Task: estimate the r2SCAN meta-GGA result for dilute-limit Li incorporation in Al2B9La2 (space group I4/mmm).
Answer: enthalpy of solution of Li substituting for Al -0.29 eV, enthalpy of solution of Li substituting for Al at the solubility limit 0.09 eV and misfit volume of substitutional lithium on the aluminum sublattice 0.5 Å3